InGa4Sb5 (R3m) | r2SCAN+rVV10 | mean atomic volume 29.7 Å3/atom
Ir6Pt2B8IBr2 (P-1) | r2SCAN meta-GGA | mean atomic volume 19.3 Å3/atom
La5ThNbO12 (P1) | r2SCAN meta-GGA | mean atomic volume 15.9 Å3/atom
Li6Mg5Sb4O16F4 (I-4) | r2SCAN meta-GGA | mean atomic volume 11.1 Å3/atom
FeAl10Mo9O30 (P1) | r2SCAN+U | mean atomic volume 11.8 Å3/atom
Ba3Th2Ge3 (P63/mcm) | r2SCAN+rVV10 | mean atomic volume 32.0 Å3/atom
SrAg3Au2 (P4/nmm) | r2SCAN+rVV10 | mean atomic volume 22.6 Å3/atom
Sc2Hf5Tl2Al2C4 (P-3m1) | r2SCAN+rVV10 | mean atomic volume 16.9 Å3/atom